Relaxed structures from a DFT study of Si on C's site near the interface of nitrided SiO2 on the polar faces of 4H-SiC

They can include metastable forms and reference structures, such as a clean host or a free molecule. Learned potentials proposed many of the starting structures, and made any amorphous part.

A periodic cell (C165H6N26O124Si245, charge +2), relaxed in HSE06:
566
Lattice="10.6704 11.089 0 -11.524 11.089 0 -0.4669 -0.38 26.8402" pbc="T T T"
C -3.531 11.781 0.545
C 7.564 11.803 0.549
C 3.295 7.289 0.692
C 0.211 7.94 0.683
C -9.495 13.148 0.718
C 1.612 13.144 0.713
C -5.179 17.605 0.72
C 2.861 18.378 0.696
C -0.223 19.034 0.678
C -0.965 2.944 0.81
C -4.757 6.516 0.758
N 8.384 8.818 0.849
C -1.369 14.001 0.762
C 1.216 5.058 0.878
N -2.719 8.783 0.905
N -5.69 9.563 0.888
N 5.412 9.569 0.883
N -0.544 10.958 0.906
N 10.549 10.981 0.907
N -6.517 12.459 0.94
N 4.585 12.466 0.945
N -4.428 14.682 0.944
C 0.791 16.145 0.874
N -1.846 5.825 1.028
N -8.647 10.247 0.96
N 2.458 10.245 0.959
N 6.671 14.702 0.99
N -7.345 15.362 0.952
N 3.769 15.373 0.994
N -2.271 16.907 0.987
Si 7.11 10.027 1.245
Si -6.07 7.85 1.291
Si 5.034 7.856 1.277
Si 1.997 8.547 1.335
Si -1.045 9.278 1.299
Si -3.991 10.001 1.26
Si -1.784 12.207 1.293
Si 9.305 12.233 1.313
Si -4.841 12.977 1.341
Si -2.725 15.195 1.347
Si -3.461 18.198 1.328
Si 1.565 19.637 1.335
Si -1.472 20.392 1.284
Si 0.767 3.332 1.431
Si -2.319 4.138 1.443
Si 2.945 5.515 1.423
Si -3.049 7.074 1.414
Si -6.958 10.75 1.373
Si 4.144 10.759 1.373
Si -9.945 11.416 1.363
Si 1.158 11.408 1.359
Si 6.26 12.998 1.359
Si -7.771 13.669 1.358
Si 3.337 13.677 1.369
Si 0.347 14.411 1.413
Si -5.696 15.851 1.368
Si 5.418 15.869 1.447
Si 2.522 16.605 1.432
Si -0.159 6.248 1.474
Si -0.585 17.337 1.46
C -6.106 7.77 3.207
C 5.006 7.772 3.205
C 2 8.493 3.235
C -0.965 9.229 3.214
C -3.967 10.023 3.192
C 7.136 10.044 3.181
C -1.833 12.207 3.207
C 9.26 12.232 3.219
C -4.813 12.938 3.247
C -2.66 15.132 3.209
C -5.69 15.897 3.237
C -3.527 18.196 3.193
C 1.56 19.584 3.236
C -1.396 20.342 3.204
C 0.75 3.335 3.301
C -2.264 4.091 3.31
C 2.893 5.561 3.301
C -0.113 6.285 3.328
C -3.117 7.055 3.289
C -6.957 10.728 3.261
C 4.147 10.732 3.261
C -9.946 11.471 3.254
C 1.156 11.462 3.253
C 6.285 12.953 3.251
C -7.811 13.677 3.26
C 3.286 13.679 3.268
C 0.32 14.414 3.29
C 5.428 15.92 3.312
C 2.452 16.653 3.302
C -0.555 17.376 3.323
Si -3.934 16.427 3.607
Si 6.71 8.321 3.84
Si -2.256 10.469 3.839
Si 8.842 10.502 3.843
Si 0.301 1.608 3.888
Si 2.455 3.826 3.912
Si -0.548 4.561 3.927
Si -3.541 5.329 3.928
Si 4.6 6.058 3.882
Si 1.597 6.785 3.906
Si -1.405 7.532 3.908
Si -4.4 8.291 3.864
Si -7.391 8.999 3.867
Si 3.715 9.005 3.865
Si 0.726 9.732 3.873
Si -5.249 11.216 3.88
Si 5.852 11.242 3.879
Si -8.24 11.952 3.892
Si 2.863 11.957 3.893
Si -0.124 12.683 3.874
Si -3.109 13.421 3.856
Si 7.981 13.449 3.895
Si -6.102 14.167 3.882
Si 5 14.184 3.901
Si 2.028 14.917 3.906
Si -0.98 15.641 3.884
Si 4.154 17.152 3.91
Si 1.161 17.875 3.909
Si -1.832 18.649 3.886
Si 0.297 20.834 3.871
C -2.26 10.441 5.75
C 0.301 1.612 5.782
C 2.45 3.827 5.801
C -0.548 4.568 5.807
C -3.544 5.325 5.808
C 4.617 6.056 5.789
C 1.599 6.788 5.8
C -1.405 7.525 5.795
C -4.406 8.27 5.773
C 6.683 8.372 5.765
C -7.393 8.992 5.776
C 3.717 8.999 5.776
C 0.73 9.727 5.773
C 8.839 10.504 5.755
C -5.255 11.201 5.783
C 5.839 11.262 5.782
C -8.248 11.938 5.788
C 2.86 11.96 5.789
C -0.133 12.683 5.774
C -3.114 13.356 5.769
C 7.981 13.451 5.788
C -6.138 14.108 5.786
C 4.995 14.195 5.79
C 2.01 14.925 5.793
C -1.008 15.663 5.784
Si -3.998 16.474 5.777
C 4.144 17.151 5.796
C 1.146 17.875 5.8
C -1.798 18.692 5.786
C 0.312 20.839 5.771
Si 0.726 3.334 6.415
Si -2.268 4.089 6.41
Si 2.85 5.547 6.432
Si -0.129 6.295 6.415
Si -3.12 7.043 6.421
Si -6.108 7.778 6.42
Si 5.011 7.801 6.43
Si 2.015 8.511 6.427
Si -0.971 9.234 6.413
Si -3.972 9.975 6.408
Si 7.124 10.069 6.411
Si -6.966 10.71 6.416
Si 4.144 10.734 6.414
Si 1.162 11.445 6.399
Si -9.951 11.46 6.404
Si -1.812 12.122 6.396
Si 9.261 12.218 6.398
Si -4.836 12.898 6.428
Si 6.274 12.972 6.42
Si -7.846 13.638 6.423
Si 3.301 13.685 6.412
Si 0.331 14.39 6.413
Si 5.419 15.919 6.424
Si 2.444 16.655 6.417
Si -0.567 17.414 6.417
Si 1.575 19.602 6.424
Si -1.382 20.401 6.416
Si -2.516 14.895 6.529
Si -3.484 18.426 6.54
Si -5.929 15.747 6.585
C -1.409 1.114 8.277
C 0.736 3.339 8.294
C -2.272 4.094 8.28
C -5.255 4.826 8.31
C 2.881 5.56 8.303
C -0.133 6.309 8.287
C -3.118 7.044 8.311
C -6.11 7.776 8.309
C 4.995 7.78 8.313
C -9.098 8.511 8.32
C 2.007 8.51 8.322
C -0.978 9.254 8.304
C -3.973 9.988 8.3
C 7.126 10.015 8.308
C -6.964 10.722 8.311
C 4.139 10.73 8.309
C -9.943 11.455 8.282
C 1.154 11.452 8.277
C -1.838 12.182 8.272
C -4.824 12.94 8.31
C 6.275 12.964 8.307
C -7.799 13.687 8.301
C 3.301 13.696 8.287
C 0.3 14.426 8.285
C -2.708 15.17 8.323
C 2.444 16.652 8.292
C -0.57 17.402 8.286
C -1.406 20.366 8.313
C -5.711 15.891 8.397
C -3.536 18.19 8.391
Si -1.01 2.845 8.871
Si -3.97 3.602 8.94
Si 1.153 5.097 8.899
Si -1.833 5.807 8.936
Si -4.829 6.548 8.946
Si -2.687 8.766 8.942
Si -5.682 9.489 8.95
Si -11.642 10.997 8.947
Si -0.538 10.968 8.943
Si -3.543 11.701 8.944
Si 7.556 11.738 8.944
Si 4.57 12.46 8.941
Si -9.502 13.162 8.901
Si 1.615 13.16 8.89
Si -1.405 13.888 8.903
Si 3.715 15.42 8.95
Si 0.736 16.192 8.892
Si 4.098 4.308 9.016
Si 6.265 6.564 8.973
Si -7.813 7.28 8.959
Si 3.286 7.283 8.967
Si 0.292 8.019 8.957
Si 8.418 8.823 8.996
Si 5.422 9.507 8.955
Si -8.674 10.234 8.96
Si 2.432 10.235 8.958
Si -6.539 12.441 8.952
Si -4.412 14.65 8.979
Si -2.251 16.918 8.955
Si -0.139 19.122 8.96
C -1.015 2.841 10.716
C 1.615 13.158 10.744
C -1.441 13.922 10.732
C 0.733 16.201 10.747
C -3.962 3.604 10.829
C 1.163 5.112 10.754
C -1.827 5.804 10.833
C -4.826 6.548 10.837
C -2.686 8.781 10.831
C -5.688 9.484 10.845
C 5.413 9.487 10.85
C -11.635 11 10.847
C -0.538 10.992 10.839
C -3.54 11.721 10.832
C 7.558 11.733 10.835
C -6.537 12.455 10.84
C 4.562 12.459 10.831
C -9.483 13.156 10.755
C -2.257 16.892 10.843
C -7.823 7.272 10.86
C 3.279 7.271 10.867
C 0.277 8.019 10.859
C 8.415 8.802 10.867
C -8.679 10.23 10.867
C 2.421 10.232 10.863
C -4.389 14.682 10.85
C -7.393 15.414 10.894
C 3.716 15.421 10.853
C -5.253 17.636 10.854
C -0.155 19.11 10.863
Si 0.313 14.43 11.149
Si 0.727 3.338 11.151
Si -1.392 1.152 11.445
Si -2.235 4.069 11.442
Si -3.111 7.049 11.437
Si -1.82 12.223 11.449
Si 6.268 12.972 11.444
Si -5.235 4.827 11.481
Si 2.832 5.547 11.514
Si -0.126 6.28 11.496
Si -6.116 7.751 11.496
Si 4.981 7.758 11.508
Si -9.117 8.497 11.491
Si 1.98 8.499 11.491
Si -0.984 9.279 11.48
Si -3.984 9.995 11.459
Si 7.113 10.016 11.474
Si -6.963 10.723 11.469
Si 4.137 10.732 11.466
Si -9.938 11.486 11.516
Si 1.16 11.485 11.508
Si -4.831 12.955 11.457
Si -7.83 13.682 11.487
Si 3.277 13.694 11.463
Si -2.662 15.157 11.458
Si -5.666 15.913 11.502
Si 2.416 16.633 11.493
Si -0.549 17.37 11.501
Si -3.536 18.149 11.452
Si -1.404 20.382 11.497
C 0.731 3.333 12.872
C 0.298 14.421 12.869
C -1.374 1.177 13.338
C -3.103 7.062 13.296
C -3.994 10.01 13.339
C 4.132 10.717 13.35
C -1.802 12.261 13.336
C -4.846 12.974 13.316
C 6.25 12.98 13.308
C -3.529 18.154 13.308
C -2.198 4.054 13.354
C -5.196 4.836 13.39
C 2.817 5.507 13.439
C -0.133 6.255 13.442
C -6.134 7.722 13.411
C 4.963 7.726 13.422
C -9.135 8.486 13.37
C 1.962 8.489 13.369
C -0.99 9.316 13.381
C 7.102 10.018 13.35
C -6.965 10.713 13.354
C -7.842 13.701 13.384
C 3.255 13.706 13.365
C -2.624 15.14 13.363
C -5.622 15.923 13.404
C 2.392 16.593 13.424
C -0.559 17.344 13.444
C -1.414 20.409 13.396
C -9.936 11.509 13.496
C 1.16 11.509 13.486
Si 0.353 1.844 13.897
Si -2.697 2.364 13.927
Si 2.204 3.739 13.894
Si -0.379 4.386 13.9
Si -3.436 5.336 13.922
Si -7.419 8.982 13.93
Si 3.676 8.989 13.932
Si -2.302 10.553 13.947
Si -0.072 12.931 13.892
Si -3.122 13.446 13.932
Si 1.781 14.828 13.882
Si -0.803 15.475 13.904
Si -3.862 16.426 13.934
Si -1.426 7.586 13.957
Si -4.403 8.264 13.968
Si 6.694 8.272 13.978
Si 8.797 10.563 13.954
Si -5.275 11.25 13.952
Si 5.821 11.26 13.951
Si -8.194 11.977 14.016
Si 2.903 11.983 14.004
Si -6.107 14.218 14.003
Si 4.989 14.223 13.992
Si -1.849 18.679 13.966
Si -6.55 5.963 14.056
Si 4.545 5.965 14.068
Si 1.559 6.74 14.091
Si -10.381 9.746 14.077
Si 0.712 9.746 14.068
Si 1.137 17.825 14.087
C 0.727 3.302 15.185
C 0.306 14.389 15.179
H -4.391 8.261 15.447
O -3.138 5.461 15.53
H 6.708 8.265 15.457
O -7.615 8.941 15.548
O 3.475 8.952 15.549
O -3.559 16.548 15.539
O -2.717 2.199 15.562
O -2.554 10.741 15.575
O 8.541 10.751 15.582
O -7.884 12.058 15.633
O 3.207 12.068 15.622
O -3.137 13.278 15.566
O 4.545 5.673 15.701
N -1.598 7.786 15.665
N -5.227 11.504 15.689
N 5.865 11.513 15.687
N 4.938 14.201 15.747
O 4.116 16.766 15.691
N -2.019 18.872 15.673
N 0.728 9.434 15.807
N -6.151 14.195 15.757
N 0.311 20.517 15.815
N 1.629 6.808 15.861
N 1.207 17.888 15.858
Si -3.606 11.844 16.195
Si 7.485 11.855 16.195
H 0.709 3.273 16.272
Si -8.966 8.44 16.292
Si 2.122 8.45 16.292
Si -6.469 12.557 16.298
Si 4.62 12.565 16.292
H 0.294 14.359 16.266
Si -2.108 6.327 16.428
Si -2.527 17.414 16.436
O -0.734 5.455 16.684
Si -0.625 8.784 16.694
Si -6.509 15.587 16.744
Si 4.583 15.591 16.736
O -1.155 16.537 16.686
Si -1.042 19.869 16.702
Si 0.607 6.267 17.177
Si 0.189 17.348 17.178
O -4.97 5.18 17.701
O -2.872 6.772 17.747
O 0.025 7.693 17.715
O -5.394 16.27 17.708
O -0.394 18.773 17.718
O -8.512 8.434 17.816
O 2.576 8.454 17.816
O -1.323 9.706 17.82
O -3.614 11.954 17.77
O 7.476 11.968 17.77
O -7.596 15.021 17.843
O 3.496 15.027 17.838
O -3.291 17.857 17.756
O -1.739 20.79 17.828
O -6.618 12.608 17.91
O 4.468 12.614 17.904
Si -4.216 6.347 18.523
Si -4.637 17.436 18.529
O 1.155 5.665 18.599
O 0.738 16.746 18.6
O -5.132 7.67 18.695
O 5.976 7.674 18.701
O 0.287 0.662 18.83
O -0.134 11.745 18.822
Si -7.523 13.677 18.76
Si 3.569 13.683 18.758
O -9.003 13.077 18.965
O 2.088 13.085 18.971
Si -1.077 10.48 19.213
Si -1.504 21.571 19.219
O -5.061 10.329 19.318
O 6.033 10.338 19.317
Si -3.899 11.463 19.274
Si 7.195 11.472 19.272
Si -8.63 8.856 19.355
Si 2.47 8.863 19.359
O -9.025 10.421 19.38
O 2.084 10.431 19.398
Si -9.797 11.832 19.572
Si 1.299 11.836 19.576
Si -5.561 8.832 19.738
Si 5.541 8.838 19.74
O -2.514 10.844 19.778
O 8.578 10.844 19.771
O -3.649 5.802 19.925
O -4.072 16.887 19.93
Si 0.684 6.381 20.02
O -7.15 8.772 19.98
O 3.952 8.769 19.977
Si 0.265 17.46 20.021
O -0.951 6.212 20.118
O 1.433 7.839 20.081
O -4.112 12.807 20.138
O 6.989 12.815 20.14
O -1.369 17.283 20.115
O 1.003 18.924 20.081
O -6.894 13.883 20.222
O 4.201 13.886 20.22
O -0.37 9.82 20.553
O -0.803 20.918 20.565
Si -2.285 5.511 20.746
Si -2.706 16.588 20.744
O -2.164 3.884 20.855
O -2.593 14.962 20.855
O -4.886 8.448 21.146
O 6.22 8.462 21.149
O -10.098 11.963 21.171
O 0.981 11.967 21.172
Si -3.173 2.706 21.334
Si -3.601 13.782 21.335
O 1.194 5.663 21.385
O 0.779 16.749 21.389
Si -6.39 13.692 21.74
Si 4.711 13.704 21.738
Si -10.883 10.69 21.83
Si 0.212 10.68 21.823
O -4.97 14.455 21.901
O 6.128 14.473 21.892
O -2.524 6.118 22.216
O -3.494 10.411 22.152
O 7.631 10.414 22.159
O -6.088 12.153 22.164
O 5.02 12.166 22.166
O -2.935 17.201 22.213
O -2.449 1.837 22.497
Si -4.487 9.198 22.5
Si 6.63 9.207 22.503
O -2.869 12.911 22.492
O -0.559 0.068 22.78
O -9.834 9.922 22.8
O 1.269 9.92 22.79
O -0.996 11.122 22.774
O -7.53 14.198 22.75
O 3.576 14.213 22.752
Si 1.295 5.772 22.986
Si -2.55 11.404 22.99
Si 8.554 11.424 22.999
Si 0.88 16.864 22.991
O -5.769 9.807 23.265
O 5.354 9.82 23.272
O -3.75 8.153 23.439
O 7.363 8.15 23.434
O 1.837 4.36 23.52
Si -3.359 6.603 23.485
O 2.343 6.907 23.451
Si -6.237 11.319 23.539
Si 4.871 11.329 23.539
O 1.42 15.455 23.536
Si -3.781 17.686 23.474
O 1.928 18 23.454
O -5.122 16.796 23.649
O -4.692 5.706 23.683
O -0.087 6.111 23.742
O -0.506 17.205 23.741
O -7.793 11.299 23.891
O 3.312 11.294 23.874
Si 3.187 3.657 24.02
Si 2.774 14.754 24.029
Si 2.046 10.353 24.147
Si -9.061 10.357 24.159
O -2.9 11.09 24.56
O 8.197 11.115 24.567
O -6.509 7.319 24.708
O 4.585 7.319 24.675
O 4.197 4.684 24.761
Si -5.798 5.866 24.834
Si 5.291 5.865 24.795
O -2.45 6.536 24.802
Si -8.105 7.522 24.794
Si 2.99 7.52 24.783
O -5.379 11.953 24.784
O 5.716 11.968 24.789
O 3.777 15.775 24.782
O -2.882 17.599 24.798
O 2.558 9.048 24.926
O -8.545 9.05 24.933
Si -0.965 6.051 25.095
O -10.009 11.226 25.133
O 1.105 11.217 25.131
O -8.876 13.633 25.067
O 2.244 13.628 25.069
Si -1.39 17.127 25.087
O -0.048 2.17 25.224
O -0.446 13.246 25.18
O -3.233 13.443 25.341
O -2.82 2.377 25.364
O -1.11 4.477 25.489
Si -3.914 11.946 25.497
Si 7.179 11.966 25.506
O -1.526 15.546 25.466
Si 1.429 1.658 25.675
Si 1.025 12.74 25.666
Si -1.358 2.918 25.829
Si -1.759 13.98 25.785
O 2.55 6.711 26.133
O -0.287 7.136 26.134
O 2.109 17.802 26.137
O -0.726 18.218 26.133
O -4.981 5.869 26.224
O -5.412 16.955 26.184
H 0.787 4.684 26.629
H 0.365 15.776 26.625
